First-principles data

the gas-phase dissociative ionization e⁻ + NHEt → CH2=NH⁺ + CH3 + 2 e⁻, parent molecule: ethylaminyl radical; CCSD(T)//ωB97X-D3(BJ) (remark: not checked against measurements); thermodynamic threshold (T = 0 K): 10.72 eV
the gas-phase dissociative ionization e⁻ + SnCl2(NH2)2 → SnCl2(NH2) + NH2⁺ + 2 e⁻; CCSD(T)//ωB97X-D3(BJ) (remark: not checked against measurements); thermodynamic threshold (T = 0 K): 14.25 eV
gas-phase dissociative ionization e⁻ + BH2(NEt2) → BH(NEt2) + H⁺ + 2 e⁻; B2GP-PLYP-D3(BJ)//ωB97X-D3(BJ) (remark: not checked against measurements); thermodynamic threshold (T = 0 K): 18.03 eV
the gas-phase dissociative ionization e⁻ + InHF2 → InHF + F⁺ + 2 e⁻; B2GP-PLYP-D3(BJ)//ωB97X-D3(BJ) (remark: not checked against measurements); thermodynamic threshold (T = 0 K): 22.08 eV
the gas-phase dissociative ionization e⁻ + CH2F2 → CH2F⁺ + F + 2 e⁻; ωB97M-V//ωB97X-D3(BJ); thermodynamic threshold (T = 0 K): 14.05 eV
the gas-phase dissociative electron attachment e⁻ + Sn(OAc) → Sn + OAc⁻; PBE0-D3(BJ)//ωB97X-D3(BJ) (remark: not checked against measurements; an atom's spin-orbit lowering may be too small); thermodynamic threshold (T = 0 K): 0.88 eV
the gas-phase dissociative ionization e⁻ + CdH2 → CdH⁺ + H + 2 e⁻; B2GP-PLYP-D3(BJ)//ωB97X-D3(BJ) (remark: not checked against measurements); thermodynamic threshold (T = 0 K): 10.52 eV
gas-phase dissociative electron attachment e⁻ + SnMe3(NSi2H6) → SnMe3⁻ + NSi2H6; PBE0-D3(BJ)//ωB97X-D3(BJ) (remark: not checked against measurements); thermodynamic threshold (T = 0 K): 2.17 eV
the gas-phase dissociative ionization e⁻ + GeH2FCl → GeHFCl⁺ + H + 2 e⁻; r2SCAN-D4//ωB97X-D3(BJ) (remark: not checked against measurements); thermodynamic threshold (T = 0 K): 11.95 eV
gas-phase ion-pair formation e⁻ + GaMe2(O2CH) → GaMe(O2CH)⁺ + CH3⁻ + e⁻; r2SCAN-D4//ωB97X-D3(BJ) (remark: not checked against measurements); thermodynamic threshold (T = 0 K): 10.01 eV
gas-phase dissociative electron attachment e⁻ + ZnCl2(OMe2) → ZnCl(OMe2)⁻ (as loosely held pieces) + Cl; r2SCAN-D4//ωB97X-D3(BJ) (remark: not checked against measurements); thermodynamic threshold (T = 0 K): 2.80 eV
neutral loss of O2CH on electron ionization of gaseous TaCl4(O2CH) (products: TaCl4⁺ + O2CH + 2 e⁻); r2SCAN-D4//ωB97X-D3(BJ) (remark: not checked against measurements); thermodynamic threshold (T = 0 K): 11.11 eV
dissociative ionization of gas-phase HfH2F2 by electron impact to give HfH2F⁺ + F + 2e⁻; r2SCAN-D4//ωB97X-D3(BJ) (remark: not checked against measurements); thermodynamic threshold (T = 0 K): 14.75 eV
electron-impact fragmentation of SnClBr2 gas into the cation SnClBr⁺ and the atomic anion Br⁻; ωB97M-V//ωB97X-D3(BJ) (remark: not checked against measurements); thermodynamic threshold (T = 0 K): 7.79 eV
gas-phase dissociative ionization e⁻ + Si(allyl)Me3 → Si(allyl)Me2 + CH3⁺ + 2 e⁻; r2SCAN-D4//ωB97X-D3(BJ) (remark: not checked against measurements); thermodynamic threshold (T = 0 K): 13.62 eV
the gas-phase ion-pair formation e⁻ + SeCl(NEtMe) → Se(NEtMe)⁺ + Cl⁻ + e⁻; r2SCAN-D4//ωB97X-D3(BJ) (remark: not checked against measurements); thermodynamic threshold (T = 0 K): 6.62 eV
dissociative ionization of gas-phase BCl2(AsH3) by electron impact to give BCl(AsH3)⁺ + Cl + 2e⁻; CCSD(T)//ωB97X-D3(BJ) (remark: not checked against measurements); thermodynamic threshold (T = 0 K): 11.07 eV
gas-phase dissociative ionization e⁻ + SnF4(py) → SnF3(py)⁺ + F + 2 e⁻, py: pyridine; PBE0-D3(BJ)//ωB97X-D3(BJ) (remark: not checked against measurements); thermodynamic threshold (T = 0 K): 11.65 eV
the gas-phase dissociative ionization e⁻ + AuI2 → AuI + I⁺ + 2 e⁻; CCSD(T)//ωB97X-D3(BJ) (remark: not checked against measurements); thermodynamic threshold (T = 0 K): 12.02 eV
gas-phase dissociative electron attachment e⁻ + PH2(NEtMe) → PH(NEtMe) + H⁻; PBE0-D3(BJ)//ωB97X-D3(BJ) (remark: not checked against measurements); thermodynamic threshold (T = 0 K): 2.40 eV
dissociative electron attachment to gas-phase MoHF2 yielding H⁻ and MoF2; r2SCAN-D4//ωB97X-D3(BJ) (remark: not checked against measurements); thermodynamic threshold (T = 0 K): 1.97 eV
the gas-phase ion-pair formation e⁻ + InCl2(OSiH3) → InCl2⁻ + SiH3O⁺ (rearranged) + e⁻; PBE0-D3(BJ)//ωB97X-D3(BJ) (remark: not checked against measurements); thermodynamic threshold (T = 0 K): 6.53 eV
gas-phase DEA reaction AuBr2 + e⁻ → AuBr⁻ + Br; PBE0-D3(BJ)//ωB97X-D3(BJ) (remark: not checked against measurements); thermodynamic threshold (T = 0 K): 0.23 eV
dissociative electron capture by SiF3(O2CH) in the gas phase giving SiF3 + O2CH⁻; PBE0-D3(BJ)//ωB97X-D3(BJ) (remark: not checked against measurements); thermodynamic threshold (T = 0 K): 1.79 eV